Calculated properties

CsGaCl4 (I-4) was studied in r²SCAN+rVV10, where its volumetric mass density equals 3.25 g/cm3, its energy above the convex hull of competing phases equals -75 meV per atom and its cohesive energy (E_coh) equals 3.36 eV/atom. ZnBe(CO3)2 (I-42d) was studied in HSE06, where its formation enthalpy equals -1.61 eV/atom. Within r2SCAN, SrNi2Si2 (I4/mmm) (no spin) is found to have a compression modulus of 70 GPa. Within PBE, CuAlS2 (Pnma) is found to have a volumetric mass density of 2.93 g/cm3, an energy above the convex hull of competing phases of 62 meV per atom and a cohesive energy (E_coh) of 4.02 eV/atom. In the lab, CuAlS2 (chalcopyrite, I-42d) shows a density of 3.47 g/cm³.